[r2SCAN meta-GGA] Nb₃Rh₂Ta₃ [R32, rhombohedral]: Ta 5d partial density of states at the Fermi level per eV per Ta atom = 0.37, Nb 4d partial density of states at the Fermi level per eV per Nb atom = 0.49, Rh 4d partial density of states at the Fermi level per eV per Rh atom = 0.33
[r2SCAN meta-GGA] Co₂Sc₂Zn₁₅ [R3̄m, rhombohedral]: Sc 3d partial density of states at the Fermi level per eV per Sc atom = 0.86, Co 3d partial density of states at the Fermi level per eV per Co atom = 0.73, Zn 3d partial density of states at the Fermi level per eV per Zn atom = 0.007
[r2SCAN meta-GGA] AlPd₁₅Sn₄ [P4/mmm, tetragonal]: Pd 4d partial density of states at the Fermi level per eV per Pd atom = 0.49, Al 3p partial density of states at the Fermi level per eV per Al atom = 0.16, Sn 5s partial density of states at the Fermi level per eV per Sn atom = 0.11, Sn 5p partial density of states at the Fermi level per eV per Sn atom = 0.21
[r2SCAN meta-GGA] Cu₄IrZr [F4̄3m, cubic]: Zr 4d partial density of states at the Fermi level per eV per Zr atom = 1.52, Ir 5d partial density of states at the Fermi level per eV per Ir atom = 0.68, Cu 3d partial density of states at the Fermi level per eV per Cu atom = 0.29
[r2SCAN meta-GGA] V12MoSn3 [Pmmm]: V 3d partial density of states at the Fermi level per eV per V atom = 1.21, Mo 4d partial density of states at the Fermi level per eV per Mo atom = 0.34, Sn 5s partial density of states at the Fermi level per eV per Sn atom = 0.016, Sn 5p partial density of states at the Fermi level per eV per Sn atom = 0.12
[r2SCAN meta-GGA] Au₂RhSc₃ [P4/mmm, tetragonal]: Sc 3d partial density of states at the Fermi level per eV per Sc atom = 0.61, Rh 4d partial density of states at the Fermi level per eV per Rh atom = 0.52, Au 5d partial density of states at the Fermi level per eV per Au atom = 0.086
[r2SCAN meta-GGA] Cu₂P₄Sr₃ [C2/m, monoclinic]: Sr 4d partial density of states at the Fermi level per eV per Sr atom = 0.057, Cu 3d partial density of states at the Fermi level per eV per Cu atom = 0.068, P 3p partial density of states at the Fermi level per eV per P atom = 0.18
[r2SCAN meta-GGA] Sc6In2B [Fm-3m]: Sc 3d partial density of states at the Fermi level per eV per Sc atom = 1.00, In 5s partial density of states at the Fermi level per eV per In atom = 0.002, In 5p partial density of states at the Fermi level per eV per In atom = 0.10, B 2p partial density of states at the Fermi level per eV per B atom = 0.032
[r2SCAN meta-GGA] Cu₂LaMg₅ [Immm, orthorhombic]: La 5d partial density of states at the Fermi level per eV per La atom = 1.56, La 4f partial density of states at the Fermi level per eV per La atom = 0.11, Cu 3d partial density of states at the Fermi level per eV per Cu atom = 0.077
[r²SCAN+rVV10] CCa₂Mn₂Si₂ [I4/mmm, tetragonal]: Ca 3d partial density of states at the Fermi level per eV per Ca atom = 0.26, Mn 3d partial density of states at the Fermi level per eV per Mn atom = 0.47, Si 3p partial density of states at the Fermi level per eV per Si atom = 0.18, C 2p partial density of states at the Fermi level per eV per C atom = 0.17
[r2SCAN meta-GGA] La₂MnP₄Rh₃ [P4̄m2, tetragonal]: La 5d partial density of states at the Fermi level per eV per La atom = 0.32, La 4f partial density of states at the Fermi level per eV per La atom = 0.074, Mn 3d partial density of states at the Fermi level per eV per Mn atom = 0.44, Rh 4d partial density of states at the Fermi level per eV per Rh atom = 0.38, P 3p partial density of states at the Fermi level per eV per P atom = 0.22
[r2SCAN meta-GGA] Cr₄Mn [C2/m, monoclinic]: Cr 3d partial density of states at the Fermi level per eV per Cr atom = 0.53, Mn 3d partial density of states at the Fermi level per eV per Mn atom = 0.90
[r²SCAN+rVV10] CoNi₂Se₆ [C2/m, monoclinic]: Ni 3d partial density of states at the Fermi level per eV per Ni atom = 0.15, Co 3d partial density of states at the Fermi level per eV per Co atom = 0.37, Se 4p partial density of states at the Fermi level per eV per Se atom = 0.32
[r2SCAN meta-GGA] Au₃Ga₅Y₂ [P4̄m2, tetragonal]: Y 4d partial density of states at the Fermi level per eV per Y atom = 0.63, Au 5d partial density of states at the Fermi level per eV per Au atom = 0.084, Ga 4s partial density of states at the Fermi level per eV per Ga atom = 0.034, Ga 4p partial density of states at the Fermi level per eV per Ga atom = 0.27
[r2SCAN meta-GGA] MoPt₃ [P4/mmm, tetragonal]: Mo 4d partial density of states at the Fermi level per eV per Mo atom = 0.92, Pt 5d partial density of states at the Fermi level per eV per Pt atom = 0.59
[r2SCAN meta-GGA] As₄Ni₃ScSr₂ [P4̄m2, tetragonal]: Sr 4d partial density of states at the Fermi level per eV per Sr atom = 0.12, Sc 3d partial density of states at the Fermi level per eV per Sc atom = 0.42, Ni 3d partial density of states at the Fermi level per eV per Ni atom = 0.70, As 4s partial density of states at the Fermi level per eV per As atom = 0.022, As 4p partial density of states at the Fermi level per eV per As atom = 0.25